DFT results

Sn on W's site in free-standing monolayer 2H-WSe2; HSE06 (remark: a lower bound, as the guest's own compounds aren't counted; not checked against measurements); W-rich formation energy for charge state q = 0, with tin supplied from α-Sn: 4.57 eV; Se-rich formation energy for charge state q = 0, with tin supplied from α-Sn: 2.62 eV
4% biaxially tensile-strained free-standing ML 2H-WS$_2$ containing one Cl_S defect; HSE06 (remark: depends on the cell's size; a lower bound, as the guest's own compounds aren't counted; not checked against measurements); neutral-state formation energy, W-rich, relative to Cl$_2$ gas for Cl: 0.24 eV; neutral-state formation energy, S-rich, relative to Cl$_2$ gas for Cl: 1.53 eV